Calculated properties

[LDA on r2SCAN+rVV10 geometries] free-standing fluorite (Fm-3m) CeO2(110) slab with 8 cation layers, with 2 × (O replaced by NH) on each face per 42 Å² cell (remark: not checked against measurements; sensitive to the arrangement of H): magnitude of the vacuum potential step across the slab = 0.00 eV
[HSE06 on r2SCAN+rVV10 geometries] free-standing ZrO2 slab (parent phase: tetragonal P42/nmc, orientation: (110), cation layers: 6), indexed on a 3.6 × 3.6 × 5.2 Å cell, with 1 HCl taken up on each face per 26 Å² cell (remark: not checked against measurements; the film left that phase as it relaxed, and what it became depends on the search; sensitive to the arrangement of H): magnitude of the vacuum potential step across the slab = 0.00 eV
[r2SCAN on r2SCAN+rVV10 geometries] free-standing (100) slab of antipolar orthorhombic (Pbca) HfO2 with 6 cation layers, indexed on a 10.0 × 5.2 × 5.0 Å cell, with 1 HF taken up on each face per 26 Å² cell (remark: not checked against measurements; sensitive to the arrangement of H): magnitude of the vacuum potential step across the slab = 0.00 eV
[LDA on r2SCAN+rVV10 geometries] freestanding Hf0.5Zr0.5O2 membrane with (010) faces and 6 cation layers, derived from the monoclinic P21/c polymorph, Hf and Zr in alternate planes, with 1 × (O replaced by NH) on each face per 27 Å² cell (remark: not checked against measurements; sensitive to the arrangement of H): magnitude of the vacuum potential step across the slab = 0.02 eV
[r2SCAN+rVV10] unsupported (001) thin film of brookite-phase TiO2 with 6 cation layers, indexed on a 9.2 × 5.4 × 5.1 Å cell, with 2 NH3 taken up on each face per 50 Å² cell (remark: not checked against measurements; sensitive to the arrangement of H): magnitude of the vacuum potential step across the slab = 0.01 eV, ionisation energy change ΔIE from the bare film (bulk band-edge reference, two-face average) = -1.31 eV
[r2SCAN on r2SCAN+rVV10 geometries] free-standing α-Al2O3(0001) thin film (corundum, R-3c, 8 cation layers), indexed on a 4.8 × 4.8 × 13.0 Å cell, with 1 × (O replaced by NH) on each face per 20 Å² cell (remark: not checked against measurements; sensitive to the arrangement of H): magnitude of the vacuum potential step across the slab = 0.01 eV
[LDA on r2SCAN+rVV10 geometries] free-standing wz-GaN(10-10) (bulk space group P6_3mc, thickness of 6 cation layers), 2×1 cell, with 3 HF taken up on each face per 33 Å² cell (remark: not checked against measurements; some molecules are loosely bound and turn easily; sensitive to the arrangement of H): magnitude of the vacuum potential step across the slab = 0.00 eV
[r2SCAN+rVV10] freestanding (110)-oriented film of rocksalt MgO (Fm-3m, 10 cation layers thick), 2×2 cell, with 2 HF taken up on each face per 50 Å² cell (remark: not checked against measurements; sensitive to the arrangement of H): magnitude of the vacuum potential step across the slab = 0.00 eV, ionisation energy change ΔIE from the bare film (bulk band-edge reference, two-face average) = 1.29 eV